Calculated properties

V_Ga near the interface of SiO2 on the polar faces of Al0.25Ga0.75N, 0.8 Å into the Al0.25Ga0.75N from interface 1, the metal face, (0001), of Al0.25Ga0.75N against SiO2, at a site bonded to 3 N + 1 O / HISS (remark: one site in one model; a metastable level in HSE06; includes a wider rearrangement of the stack; not converged with the cell's size; the same calculation in HSE06 missed its lab check) / transition level above valence band of Al0.25Ga0.75N (0/-1): 2.66 eV / transition level above valence band of Al0.25Ga0.75N (-1/-2): 2.44 eV
Al_Si near the interface of the Si3N4-capped polar faces of Al0.25Ga0.75N, 0.8 Å into the amorphous Si3N4 from interface 2, the N face, (000-1), of Al0.25Ga0.75N against Si3N4, at a site bonded to 4 N / TASK (remark: one site in one model; one charge is only metastable; the glass itself may hold the carrier; the same calculation in HSE06 missed its lab check) / transition level above valence band of Al0.25Ga0.75N (0/-1): 0.57 eV